ZrNbBeB₃ in P3m1 by r2SCAN → electrical resistivity of a square nanowire 8 nm wide at 300 K (r2SCAN) 42.3 μΩ cm
Re₄Pt₃ in P3̄m1 by r2SCAN → electrical resistivity of a square nanowire 8 nm wide at 300 K (r2SCAN) 31.6 μΩ cm
MgCuGe in F4̄3m by r2SCAN → electrical resistivity of a square nanowire 8 nm wide at 300 K (r2SCAN) 18.1 μΩ cm
rock-salt TbAs by r2SCAN → electrical resistivity of a square nanowire 8 nm wide at 300 K (r2SCAN) 110.5 μΩ cm